DFT results

[PBE] Ta3Nb3Si4 [Amm2], +1.6% biaxial strain in the (001) plane: longest Ta bond length in the first coordination shell = 2.724 angstrom, perpendicular strain ε_⊥ along the (001) normal = -1.136 %
[PBE] TaTiO4 [Cmmm], -1.5% biaxial strain in the (100) plane: longest Ta bond length in the first coordination shell = 2.017 angstrom, perpendicular strain ε_⊥ along the (100) normal = 0.562 %
[PBEsol] ScTaO4 [P21], +1.5% biaxial strain in the (100) plane: longest Ta bond length in the first coordination shell = 2.176 angstrom, perpendicular strain ε_⊥ along the (100) normal = -1.080 %
[LDA] TaTi3Si4 [Pmmm], +2.4% biaxial strain in the (100) plane: longest Ta bond length in the first coordination shell = 2.921 angstrom, perpendicular strain ε_⊥ along the (100) normal = -2.216 %
[PBE] TaVO5 [Pmn21], +1.5% biaxial strain in the (100) plane: longest Ta bond length in the first coordination shell = 2.222 angstrom, perpendicular strain ε_⊥ along the (100) normal = -1.142 %
[r2SCAN] TaMo3N4 [P2/m], +1.5% uniaxial strain along [001]: longest Ta bond length in the first coordination shell = 2.205 angstrom, mean transverse normal strain = -0.384 %
[r2SCAN] Ta2MoC3 [C2/m], -0.75% uniaxial strain along [001]: longest Ta bond length in the first coordination shell = 2.260 angstrom, mean transverse normal strain = 0.198 %
[PBE] Ta2O5 [Cmmm], +1.5% uniaxial strain along [001]: longest Ta bond length in the first coordination shell = 2.220 angstrom, mean transverse normal strain = -0.096 %
[PBE] HfZr2Ta3N6 [Pmm2], -0.5% biaxial strain in the (010) plane: longest Ta bond length in the first coordination shell = 2.269 angstrom, perpendicular strain ε_⊥ along the (010) normal = 0.205 %
[PBEsol] Ta2NbN3 [Pmm2]: longest Ta bond length in the first coordination shell = 2.155 angstrom
[r2SCAN] Lu2TaNbO8 [Immm], +2.4% uniaxial strain along [001]: longest Ta bond length in the first coordination shell = 2.044 angstrom, mean transverse normal strain = -0.218 %
[PBEsol] TaW [Cmmm], -1.2% biaxial strain in the (100) plane: longest Ta bond length in the first coordination shell = 2.782 angstrom, perpendicular strain ε_⊥ along the (100) normal = 1.292 %
[r2SCAN] Ta3VO10 [Amm2], +1.6% biaxial strain in the (001) plane: longest Ta bond length in the first coordination shell = 2.034 angstrom, perpendicular strain ε_⊥ along the (001) normal = -1.010 %
[r2SCAN] TaVCN [Pmm2]: longest Ta bond length in the first coordination shell = 2.241 angstrom
[r2SCAN] TaWN2 [Cm], +1.6% biaxial strain in the (001) plane: longest Ta bond length in the first coordination shell = 2.108 angstrom, perpendicular strain ε_⊥ along the (001) normal = -1.204 %
[LDA] TaRe [Cmmm], +1% uniaxial strain along [010]: longest Ta bond length in the first coordination shell = 2.765 angstrom, mean transverse normal strain = -0.290 %